Simulation summary

Experiment gives unstrained BAs (zincblende, F-43m) a Debye temperature of 800 K.
Task: estimate the PBEsol result for cubic BAs (+2.25% isotropic strain within the (001) plane).
Answer: longitudinal speed of sound in a polycrystal 7.492 km/s, transverse speed of sound in a polycrystal 4.904 km/s and elastic Debye temperature 663.7 K

Q: What does PBE+D3(BJ) give for B$_{2}$AsSb [P$\bar{4}$m2]?
A: The volume is 15.7 Å³ per atom.